Relaxed structures from a DFT study of the reaction Ge-H* + ZrCl4 → Ge-ZrCl3* + HCl (ligand exchange on a hydrogen-ended surface) on Ge(100)-(2×1), with one H on each dimer atom

They can include metastable forms and reference structures, such as a clean host or a free molecule. Learned potentials proposed many of the starting structures, and made any amorphous part.

A slab (Cl4Ge56H24Zr), relaxed in r2SCAN+rVV10 with the first 32 atoms held:
85
Lattice="11.3135 0 0 0 11.3135 0 0 0 27.5" pbc="T T F"
H 3.677 0.849 6.007
H 9.331 0.846 6
H 4.808 1.98 6.007
H 10.467 1.982 6
H 0.846 3.674 6
H 6.505 3.677 6.007
H 1.982 4.811 6
H 7.637 4.808 6.007
H 3.674 6.503 6
H 9.334 6.505 6.007
H 4.811 7.639 6
H 10.465 7.637 6.007
H 0.849 9.334 6.007
H 6.503 9.331 6
H 1.98 10.465 6.007
H 7.639 10.467 6
Ge 2.828 0 6.937
Ge 8.485 0 6.937
Ge 0 2.828 6.937
Ge 5.657 2.828 6.937
Ge 2.828 5.657 6.937
Ge 8.485 5.657 6.937
Ge 0 8.485 6.937
Ge 5.657 8.485 6.937
Ge 1.414 1.414 8.352
Ge 7.071 1.414 8.352
Ge 4.243 4.243 8.352
Ge 9.899 4.243 8.352
Ge 1.414 7.071 8.352
Ge 7.071 7.071 8.352
Ge 4.243 9.899 8.352
Ge 9.899 9.899 8.352
Ge 11.29 0.022 9.759
Ge 2.808 2.849 9.758
Ge 8.506 2.807 9.756
Ge 0.022 5.635 9.758
Ge 5.634 5.68 9.759
Ge 2.85 8.464 9.756
Ge 8.463 8.508 9.758
Ge 5.681 11.29 9.758
Ge 4.245 1.412 11.082
Ge 7.069 4.24 11.082
Ge 9.898 7.072 11.083
Ge 1.416 9.901 11.082
Ge 9.895 1.414 11.253
Ge 1.415 4.242 11.251
Ge 4.243 7.076 11.253
Ge 7.072 9.898 11.257
Ge 5.66 2.822 12.445
Ge 8.484 5.656 12.443
Ge 0.001 8.486 12.443
Ge 2.834 11.31 12.445
Ge 8.479 0.004 12.719
Ge 11.312 2.826 12.708
Ge 2.83 5.658 12.708
Ge 5.652 8.491 12.719
Ge 1.495 1.331 13.99
Ge 6.986 1.496 14.016
Ge 4.325 4.161 13.99
Ge 9.814 4.319 13.997
Ge 7.131 6.974 14.001
Ge 1.339 7.156 13.997
Ge 9.996 9.839 14.001
Ge 4.161 9.984 14.017
Ge 9.035 7.935 15.191
Ge 5.105 0.552 15.265
Ge 3.344 2.313 15.25
Ge 7.957 3.359 15.264
Ge 6.186 5.105 15.265
Ge 10.8 6.17 15.257
Ge 2.298 9.013 15.265
Ge 0.552 10.784 15.264
H 5.449 0.207 16.725
H 2.965 2.692 16.691
H 8.338 3.011 16.71
H 5.805 5.451 16.71
H 11.147 5.823 16.713
H 8.664 8.306 16.67
H 2.646 8.633 16.711
H 0.205 11.166 16.708
Cl 5.718 8.417 17.104
Cl 8.554 11.253 17.107
Zr 7.435 9.534 18.249
Cl 8.838 8.129 19.475
Cl 6.275 10.694 19.901

A slab (Cl4Ge56H24Zr), relaxed in r2SCAN+rVV10 with the first 32 atoms held:
85
Lattice="11.3135 0 0 0 11.3135 0 0 0 27.5" pbc="T T F"
H 3.677 0.849 6.007
H 9.331 0.846 6
H 4.808 1.98 6.007
H 10.467 1.982 6
H 0.846 3.674 6
H 6.505 3.677 6.007
H 1.982 4.811 6
H 7.637 4.808 6.007
H 3.674 6.503 6
H 9.334 6.505 6.007
H 4.811 7.639 6
H 10.465 7.637 6.007
H 0.849 9.334 6.007
H 6.503 9.331 6
H 1.98 10.465 6.007
H 7.639 10.467 6
Ge 2.828 0 6.937
Ge 8.485 0 6.937
Ge 0 2.828 6.937
Ge 5.657 2.828 6.937
Ge 2.828 5.657 6.937
Ge 8.485 5.657 6.937
Ge 0 8.485 6.937
Ge 5.657 8.485 6.937
Ge 1.414 1.414 8.352
Ge 7.071 1.414 8.352
Ge 4.243 4.243 8.352
Ge 9.899 4.243 8.352
Ge 1.414 7.071 8.352
Ge 7.071 7.071 8.352
Ge 4.243 9.899 8.352
Ge 9.899 9.899 8.352
Ge 11.291 0.021 9.757
Ge 8.508 2.806 9.757
Ge 2.805 2.851 9.758
Ge 0.02 5.637 9.759
Ge 5.635 5.679 9.757
Ge 2.851 8.463 9.757
Ge 8.464 8.507 9.76
Ge 5.681 11.29 9.757
Ge 4.244 1.412 11.078
Ge 7.07 4.241 11.082
Ge 9.898 7.072 11.091
Ge 1.416 9.9 11.082
Ge 9.898 1.413 11.253
Ge 1.411 4.246 11.254
Ge 4.244 7.072 11.253
Ge 7.072 9.898 11.257
Ge 2.833 -0.001 12.44
Ge 5.658 2.824 12.44
Ge 8.483 5.652 12.45
Ge 0.005 8.487 12.45
Ge 8.48 0.005 12.718
Ge 11.311 2.826 12.71
Ge 2.83 5.659 12.71
Ge 5.652 8.49 12.717
Ge 1.5 1.333 13.989
Ge 6.984 1.5 14.008
Ge 4.324 4.157 13.99
Ge 9.81 4.313 14.007
Ge 7.132 6.973 14.007
Ge 1.344 7.16 14.008
Ge 9.997 9.838 14.007
Ge 4.157 9.987 14.008
Ge 9.048 7.921 15.199
Ge 5.12 0.537 15.267
Ge 3.355 2.301 15.253
Ge 7.947 3.357 15.278
Ge 6.171 5.113 15.272
Ge 10.812 6.157 15.258
Ge 2.301 9.024 15.279
Ge 0.544 10.8 15.272
H 5.489 0.167 16.71
H 2.971 2.685 16.692
H 8.326 2.965 16.714
H 5.747 5.495 16.696
H 11.173 5.796 16.704
H 8.643 8.324 16.657
H 2.692 8.645 16.715
H 0.162 11.226 16.695
Cl 8.315 5.88 18.349
Cl 11.096 8.653 18.339
Cl 7.264 9.714 18.597
Zr 8.903 8.073 18.934
Cl 9.024 7.96 21.254

A slab (Cl4Ge56H24Zr), relaxed in r2SCAN+rVV10 with the first 32 atoms held:
85
Lattice="11.3135 0 0 0 11.3135 0 0 0 27.5" pbc="T T F"
H 3.677 0.848 6.007
H 9.331 0.846 6
H 4.808 1.98 6.007
H 10.467 1.982 6
H 0.846 3.674 6
H 6.505 3.677 6.007
H 1.982 4.811 6
H 7.637 4.808 6.007
H 3.674 6.503 6
H 9.334 6.505 6.007
H 4.811 7.639 6
H 10.465 7.637 6.007
H 0.848 9.334 6.007
H 6.503 9.331 6
H 1.98 10.465 6.007
H 7.639 10.467 6
Ge 2.828 0 6.937
Ge 8.485 0 6.937
Ge 0 2.828 6.937
Ge 5.657 2.828 6.937
Ge 2.828 5.657 6.937
Ge 8.485 5.657 6.937
Ge 0 8.485 6.937
Ge 5.657 8.485 6.937
Ge 1.414 1.414 8.352
Ge 7.071 1.414 8.352
Ge 4.243 4.243 8.352
Ge 9.899 4.243 8.352
Ge 1.414 7.071 8.352
Ge 7.071 7.071 8.352
Ge 4.243 9.899 8.352
Ge 9.899 9.899 8.352
Ge 11.291 0.023 9.757
Ge 2.806 2.849 9.758
Ge 8.507 2.807 9.756
Ge 0.021 5.635 9.759
Ge 5.636 5.681 9.758
Ge 2.852 8.464 9.757
Ge 8.462 8.506 9.76
Ge 5.678 11.289 9.758
Ge 4.241 1.41 11.083
Ge 7.071 4.242 11.081
Ge 9.896 7.069 11.087
Ge 1.419 9.903 11.081
Ge 9.898 1.415 11.251
Ge 1.413 4.242 11.253
Ge 4.246 7.077 11.253
Ge 7.068 9.895 11.257
Ge 5.657 2.826 12.436
Ge 0.005 8.487 12.437
Ge 8.483 5.652 12.452
Ge 2.832 11.31 12.452
Ge 8.477 0.005 12.708
Ge 11.312 2.825 12.712
Ge 2.833 5.66 12.704
Ge 5.65 8.491 12.729
Ge 1.494 1.331 14
Ge 6.984 1.5 13.999
Ge 4.324 4.159 13.986
Ge 9.815 4.314 14.008
Ge 7.129 6.968 14.012
Ge 1.344 7.161 13.991
Ge 9.993 9.839 13.989
Ge 4.159 9.989 14.029
Ge 9.05 7.924 15.183
Ge 5.119 0.555 15.269
Ge 3.351 2.311 15.251
Ge 7.954 3.348 15.271
Ge 6.179 5.097 15.272
Ge 10.818 6.166 15.252
Ge 2.291 9.017 15.274
Ge 0.533 10.786 15.27
H 5.497 0.226 16.719
H 2.974 2.699 16.69
H 8.329 2.957 16.708
H 5.766 5.452 16.706
H 11.19 5.829 16.701
H 8.709 8.352 16.651
H 2.643 8.627 16.717
H 0.14 11.167 16.706
Cl 5.806 8.58 17.184
Cl 8.502 5.948 18.376
Zr 7.594 8.096 18.629
Cl 9.115 9.843 18.961
Cl 6.524 7.946 20.69

A slab (Cl3Ge56H23Zr), relaxed in r2SCAN+rVV10 with the first 32 atoms held:
83
Lattice="11.3135 0 0 0 11.3135 0 0 0 27.5" pbc="T T F"
H 3.677 0.849 6.007
H 9.331 0.846 6
H 4.808 1.98 6.007
H 10.467 1.982 6
H 0.846 3.674 6
H 6.505 3.677 6.007
H 1.982 4.811 6
H 7.637 4.808 6.007
H 3.674 6.503 6
H 9.334 6.505 6.007
H 4.811 7.639 6
H 10.465 7.637 6.007
H 0.849 9.334 6.007
H 6.503 9.331 6
H 1.98 10.465 6.007
H 7.639 10.467 6
Ge 2.828 0 6.937
Ge 8.485 0 6.937
Ge 0 2.828 6.937
Ge 5.657 2.828 6.937
Ge 2.828 5.657 6.937
Ge 8.485 5.657 6.937
Ge 0 8.485 6.937
Ge 5.657 8.485 6.937
Ge 1.414 1.414 8.352
Ge 7.071 1.414 8.352
Ge 4.243 4.243 8.352
Ge 9.899 4.243 8.352
Ge 1.414 7.071 8.352
Ge 7.071 7.071 8.352
Ge 4.243 9.899 8.352
Ge 9.899 9.899 8.352
Ge 11.291 0.023 9.76
Ge 2.807 2.849 9.759
Ge 8.507 2.805 9.757
Ge 0.022 5.635 9.755
Ge 5.634 5.679 9.76
Ge 2.852 8.463 9.757
Ge 8.461 8.509 9.758
Ge 5.679 11.291 9.757
Ge 4.244 1.412 11.084
Ge 7.069 4.238 11.082
Ge 9.9 7.071 11.079
Ge 1.418 9.901 11.083
Ge 9.896 1.413 11.257
Ge 1.413 4.244 11.252
Ge 4.243 7.074 11.257
Ge 7.068 9.902 11.255
Ge 5.658 2.824 12.447
Ge 8.489 5.653 12.438
Ge 0.003 8.481 12.438
Ge 2.832 11.311 12.448
Ge 8.479 0 12.72
Ge -0.001 2.832 12.712
Ge 2.825 5.658 12.712
Ge 5.656 8.491 12.72
Ge 1.493 1.331 13.996
Ge 6.986 1.496 14.016
Ge 4.325 4.164 13.996
Ge 9.811 4.327 14.003
Ge 7.166 6.992 13.991
Ge 1.33 7.159 14.004
Ge 9.977 9.804 13.991
Ge 4.16 9.984 14.017
Ge 5.111 0.546 15.269
Ge 3.348 2.309 15.255
Ge 7.951 3.365 15.264
Ge 6.19 5.131 15.25
Ge 10.777 6.193 15.263
Ge 9.001 7.969 15.328
Ge 2.291 9.02 15.265
Ge 0.525 10.781 15.251
H 5.465 0.194 16.721
H 2.969 2.688 16.696
H 8.331 3.005 16.709
H 5.809 5.494 16.695
H 11.156 5.814 16.706
H 2.65 8.64 16.71
H 0.161 11.162 16.695
Cl 5.757 8.467 17.624
Cl 8.507 11.195 17.645
Zr 8.046 8.909 17.659
Cl 9.175 7.754 19.329

A slab (Cl3Ge56H23Zr), relaxed in r2SCAN+rVV10 with the first 32 atoms held:
83
Lattice="11.3135 0 0 0 11.3135 0 0 0 27.5" pbc="T T F"
H 3.677 0.849 6.007
H 9.331 0.846 6
H 4.808 1.98 6.007
H 10.467 1.982 6
H 0.846 3.674 6
H 6.505 3.677 6.007
H 1.982 4.811 6
H 7.637 4.808 6.007
H 3.674 6.503 6
H 9.334 6.505 6.007
H 4.811 7.639 6
H 10.465 7.637 6.007
H 0.849 9.334 6.007
H 6.503 9.331 6
H 1.98 10.465 6.007
H 7.639 10.467 6
Ge 2.828 0 6.937
Ge 8.485 0 6.937
Ge 0 2.828 6.937
Ge 5.657 2.828 6.937
Ge 2.828 5.657 6.937
Ge 8.485 5.657 6.937
Ge 0 8.485 6.937
Ge 5.657 8.485 6.937
Ge 1.414 1.414 8.352
Ge 7.071 1.414 8.352
Ge 4.243 4.243 8.352
Ge 9.899 4.243 8.352
Ge 1.414 7.071 8.352
Ge 7.071 7.071 8.352
Ge 4.243 9.899 8.352
Ge 9.899 9.899 8.352
Ge 11.289 0.022 9.757
Ge 8.506 2.805 9.759
Ge 2.807 2.851 9.759
Ge 0.021 5.635 9.756
Ge 5.635 5.678 9.759
Ge 2.854 8.462 9.756
Ge 8.462 8.509 9.759
Ge 5.679 11.292 9.758
Ge 4.245 1.416 11.085
Ge 7.067 4.239 11.086
Ge 9.9 7.072 11.083
Ge 1.419 9.902 11.077
Ge 9.894 1.41 11.256
Ge 1.413 4.244 11.253
Ge 4.245 7.072 11.255
Ge 7.071 9.904 11.256
Ge 2.827 0.002 12.44
Ge 8.486 5.656 12.442
Ge 0.013 8.479 12.437
Ge 5.661 2.823 12.454
Ge 8.48 0 12.727
Ge 11.308 2.829 12.707
Ge 2.829 5.657 12.713
Ge 5.654 8.494 12.716
Ge 1.491 1.334 13.992
Ge 6.984 1.494 14.028
Ge 4.325 4.162 14.001
Ge 9.807 4.32 13.998
Ge 7.151 6.988 13.997
Ge 1.337 7.157 14.006
Ge 9.984 9.797 13.988
Ge 4.152 9.987 14.003
Ge 10.777 6.185 15.247
Ge 0.53 10.782 15.249
Ge 5.103 0.537 15.269
Ge 3.345 2.305 15.256
Ge 7.95 3.366 15.273
Ge 6.184 5.131 15.267
Ge 8.991 7.96 15.31
Ge 2.296 9.02 15.267
H 5.438 0.157 16.718
H 2.962 2.683 16.696
H 8.339 3.008 16.716
H 5.8 5.512 16.706
H 11.157 5.792 16.686
H 2.679 8.645 16.708
H 0.157 11.174 16.689
Cl 8.306 11.168 17.602
Zr 8.873 8.914 17.809
Cl 11.01 8.557 18.67
Cl 7.227 7.661 18.869

A slab (Cl3Ge56H23Zr), relaxed in r2SCAN+rVV10 with the first 32 atoms held:
83
Lattice="11.3135 0 0 0 11.3135 0 0 0 27.5" pbc="T T F"
H 3.677 0.849 6.007
H 9.331 0.846 6
H 4.808 1.98 6.007
H 10.467 1.982 6
H 0.846 3.674 6
H 6.505 3.677 6.007
H 1.982 4.811 6
H 7.637 4.808 6.007
H 3.674 6.503 6
H 9.334 6.505 6.007
H 4.811 7.639 6
H 10.465 7.637 6.007
H 0.849 9.334 6.007
H 6.503 9.331 6
H 1.98 10.465 6.007
H 7.639 10.467 6
Ge 2.828 0 6.937
Ge 8.485 0 6.937
Ge 0 2.828 6.937
Ge 5.657 2.828 6.937
Ge 2.828 5.657 6.937
Ge 8.485 5.657 6.937
Ge 0 8.485 6.937
Ge 5.657 8.485 6.937
Ge 1.414 1.414 8.352
Ge 7.071 1.414 8.352
Ge 4.243 4.243 8.352
Ge 9.899 4.243 8.352
Ge 1.414 7.071 8.352
Ge 7.071 7.071 8.352
Ge 4.243 9.899 8.352
Ge 9.899 9.899 8.352
Ge 11.291 0.022 9.757
Ge 8.508 2.805 9.758
Ge 2.805 2.852 9.759
Ge 0.02 5.637 9.758
Ge 5.634 5.679 9.757
Ge 2.853 8.463 9.757
Ge 8.463 8.508 9.76
Ge 5.679 11.291 9.757
Ge 4.243 1.413 11.081
Ge 7.067 4.239 11.081
Ge 9.899 7.072 11.087
Ge 1.419 9.902 11.08
Ge 9.899 1.412 11.255
Ge 1.411 4.246 11.254
Ge 4.244 7.071 11.255
Ge 7.07 9.901 11.255
Ge 2.831 0.002 12.444
Ge 5.656 2.825 12.443
Ge 8.486 5.65 12.442
Ge 0.009 8.483 12.442
Ge 8.48 0.003 12.719
Ge 11.312 2.829 12.713
Ge 2.828 5.658 12.714
Ge 5.653 8.491 12.718
Ge 1.498 1.335 13.998
Ge 6.983 1.499 14.01
Ge 4.324 4.158 13.996
Ge 9.803 4.317 14.003
Ge 7.149 6.981 13.996
Ge 1.34 7.165 14.008
Ge 9.99 9.817 13.991
Ge 4.156 9.986 14.008
Ge 10.77 6.198 15.233
Ge 5.121 0.533 15.269
Ge 3.357 2.3 15.261
Ge 7.945 3.359 15.272
Ge 6.179 5.123 15.263
Ge 8.978 7.994 15.294
Ge 2.297 9.027 15.275
Ge 0.531 10.792 15.261
H 5.497 0.154 16.711
H 2.974 2.684 16.7
H 8.329 2.981 16.711
H 5.773 5.502 16.695
H 11.149 5.801 16.679
H 2.683 8.645 16.712
H 0.143 11.19 16.694
Zr 9.018 8.032 17.963
Cl 8.259 5.927 18.618
Cl 11.214 8.558 18.559
Cl 7.538 9.725 18.556

A slab (Cl3Ge56H23Zr), relaxed in r2SCAN+rVV10 with the first 32 atoms held:
83
Lattice="11.3135 0 0 0 11.3135 0 0 0 27.5" pbc="T T F"
H 3.677 0.848 6.007
H 9.331 0.846 6
H 4.808 1.98 6.007
H 10.467 1.982 6
H 0.846 3.674 6
H 6.505 3.677 6.007
H 1.982 4.811 6
H 7.637 4.808 6.007
H 3.674 6.503 6
H 9.334 6.505 6.007
H 4.811 7.639 6
H 10.465 7.637 6.007
H 0.848 9.334 6.007
H 6.503 9.331 6
H 1.98 10.465 6.007
H 7.639 10.467 6
Ge 2.828 0 6.937
Ge 8.485 0 6.937
Ge 0 2.828 6.937
Ge 5.657 2.828 6.937
Ge 2.828 5.657 6.937
Ge 8.485 5.657 6.937
Ge 0 8.485 6.937
Ge 5.657 8.485 6.937
Ge 1.414 1.414 8.352
Ge 7.071 1.414 8.352
Ge 4.243 4.243 8.352
Ge 9.899 4.243 8.352
Ge 1.414 7.071 8.352
Ge 7.071 7.071 8.352
Ge 4.243 9.899 8.352
Ge 9.899 9.899 8.352
Ge 11.292 0.022 9.758
Ge 2.806 2.85 9.758
Ge 8.508 2.803 9.756
Ge 0.022 5.635 9.756
Ge 5.635 5.681 9.758
Ge 2.852 8.464 9.759
Ge 8.461 8.508 9.76
Ge 5.678 11.291 9.758
Ge 4.24 1.411 11.084
Ge 7.068 4.238 11.076
Ge 9.899 7.07 11.082
Ge 1.418 9.903 11.085
Ge 9.899 1.412 11.255
Ge 1.413 4.244 11.252
Ge 4.247 7.077 11.257
Ge 7.066 9.899 11.256
Ge 5.654 2.829 12.439
Ge 8.491 5.644 12.435
Ge 0.001 8.484 12.44
Ge 2.834 11.31 12.454
Ge 8.476 0.002 12.714
Ge 0.001 2.828 12.711
Ge 2.829 5.662 12.707
Ge 5.657 8.49 12.729
Ge 1.494 1.333 13.999
Ge 6.983 1.504 14.001
Ge 4.323 4.166 13.991
Ge 9.814 4.321 14.002
Ge 7.174 6.985 13.989
Ge 1.337 7.163 13.997
Ge 9.982 9.82 13.994
Ge 4.162 9.987 14.028
Ge 6.19 5.125 15.249
Ge 10.787 6.191 15.245
Ge 5.119 0.555 15.268
Ge 3.351 2.312 15.255
Ge 7.952 3.359 15.264
Ge 9.015 7.979 15.307
Ge 2.288 9.022 15.272
Ge 0.524 10.788 15.264
H 5.501 0.222 16.717
H 2.974 2.696 16.695
H 8.329 2.978 16.705
H 5.801 5.493 16.691
H 11.175 5.812 16.686
H 2.642 8.633 16.715
H 0.142 11.17 16.703
Cl 5.75 8.637 17.533
Zr 8.015 8.132 17.787
Cl 8.416 6.028 18.707
Cl 9.201 9.839 18.827

A slab (Cl3Ge56H23Zr), relaxed in r2SCAN+rVV10 with the first 32 atoms held:
83
Lattice="11.3135 0 0 0 11.3135 0 0 0 27.5" pbc="T T F"
H 3.677 0.849 6.007
H 9.331 0.846 6
H 4.808 1.98 6.007
H 10.467 1.982 6
H 0.846 3.674 6
H 6.505 3.677 6.007
H 1.982 4.811 6
H 7.637 4.808 6.007
H 3.674 6.503 6
H 9.334 6.505 6.007
H 4.811 7.639 6
H 10.465 7.637 6.007
H 0.849 9.334 6.007
H 6.503 9.331 6
H 1.98 10.465 6.007
H 7.639 10.467 6
Ge 2.828 0 6.937
Ge 8.485 0 6.937
Ge 0 2.828 6.937
Ge 5.657 2.828 6.937
Ge 2.828 5.657 6.937
Ge 8.485 5.657 6.937
Ge 0 8.485 6.937
Ge 5.657 8.485 6.937
Ge 1.414 1.414 8.352
Ge 7.071 1.414 8.352
Ge 4.243 4.243 8.352
Ge 9.899 4.243 8.352
Ge 1.414 7.071 8.352
Ge 7.071 7.071 8.352
Ge 4.243 9.899 8.352
Ge 9.899 9.899 8.352
Ge 11.291 0.023 9.757
Ge 8.508 2.805 9.757
Ge 2.805 2.852 9.759
Ge 0.021 5.636 9.757
Ge 5.634 5.679 9.757
Ge 2.853 8.463 9.757
Ge 8.463 8.507 9.76
Ge 5.679 11.291 9.756
Ge 4.243 1.415 11.079
Ge 7.069 4.239 11.08
Ge 9.899 7.071 11.086
Ge 1.419 9.903 11.079
Ge 9.899 1.414 11.255
Ge 1.411 4.246 11.254
Ge 4.244 7.072 11.255
Ge 7.069 9.901 11.255
Ge 2.832 0.002 12.442
Ge 5.655 2.827 12.441
Ge 8.488 5.648 12.442
Ge 0.008 8.484 12.441
Ge 8.478 0.004 12.716
Ge 11.312 2.831 12.715
Ge 2.827 5.659 12.714
Ge 5.653 8.491 12.717
Ge 1.499 1.334 13.994
Ge 6.983 1.502 14.005
Ge 4.323 4.16 13.996
Ge 9.805 4.319 14.011
Ge 7.153 6.982 13.99
Ge 1.34 7.168 14.007
Ge 9.989 9.82 13.99
Ge 4.157 9.987 14.008
Ge 10.765 6.209 15.234
Ge 5.123 0.535 15.266
Ge 3.358 2.3 15.259
Ge 7.942 3.36 15.274
Ge 6.178 5.129 15.261
Ge 8.966 8.006 15.298
Ge 2.296 9.03 15.274
Ge 0.529 10.794 15.26
H 5.501 0.16 16.708
H 2.974 2.683 16.698
H 8.321 2.969 16.71
H 5.778 5.517 16.693
H 11.158 5.828 16.681
H 2.682 8.648 16.712
H 0.143 11.197 16.691
Zr 9.007 7.914 17.963
Cl 8.422 5.729 18.547
Cl 11.139 8.626 18.588
Cl 7.384 9.428 18.654
